Simulation summary

When the (110) surface plane of tetragonal W2Mo3 (#139) (t_film = 6.7 Å) is calculated with HSE06, the calculated band gap is 0.00 eV.
We ran r²SCAN on a (110)-oriented film of Sr2CaMg3 (about 9 Å thick, orientation given in the ordered crystal's axes, with barium in place of the outermost calcium) and found that its calculated band gap is 0.00 eV.
We ran HSE06 on the (010) surface of Pb3CdSeTe3 (Amm2) (22.0 Å film) (remark: doubtful: the cell's symmetry or starting geometry may have kept it from a lower structure) and found that its calculated band gap is 0.68 eV.
When the (11-20) surface of MgCdSeTe (R3m) (6.6 Å film) is calculated with HSE06, the calculated band gap is 2.74 eV.
When the (10-10) surface plane of hexagonal ScV2B6 (#191) (t_film = 9.1 Å) is calculated with HSE06, the calculated band gap is 0.00 eV.
When Hf5NbB4 (P4/m) is calculated with HISS, the calculated band gap is 0.00 eV.
We ran HSE06 on Pt7Cu5 (C2/m) and found that its calculated band gap is 0.00 eV.
When the (110) surface plane of cubic CaHe2ZrF6 (#225) (t_film = 12.1 Å) is calculated with HSE12, the calculated band gap is 8.64 eV.